Simulation summary

compound, symmetry, case, method, remark, largest spin moment on one atom [μB]
orthorhombic RbAgH2Br4, No. 23, "S_{Br}, sublattice concentration 1/16", r2SCAN, doubtful: the result may have an error that comes from the set-up or the analysis, 0.171
triclinic Rb6Ag3Cr3Se2Cl16, No. 1, distant dopant pair, PBEsol+U, -, 3.107
tetragonal VNi2Al3, No. 123, "(110) slab, 5.9 Å slab", WC, "doubtful: differences from other cells or methods may come from unequal k-meshes, smearings or other settings", 2.012
Cs4LiNi5S8, Cm, far pair, r2SCAN+rVV10, -, 0.289
cubic TmAl2, No. 227, -, HSE12s, -, 2.057
rhombohedral BaMnS2O8, No. 148, -, r2SCAN+rVV10, -, 4.463
GdTlSe2, R-3m, "(11-20) surface, 4.1 Å film", HSE06, -, 6.892
rhombohedral Ga6AlSb7, No. 146, "V_{Sb}^× (site 3 of 3), 28-atom supercell", LAK, -, 0.119
orthorhombic NiSeO3, No. 62, "(100) slab, 5.8 Å slab", HSE06, not the ground state, 1.738
monoclinic SrCoTeO5, No. 15, "(110) slab, 10.4 Å slab", HSE06, -, 2.592
rhombohedral AgCrTe2, No. 166, -, HSE06, -, 3.376
monoclinic CaV2O5, No. 11, -, r2SCAN+rVV10, -, 0.765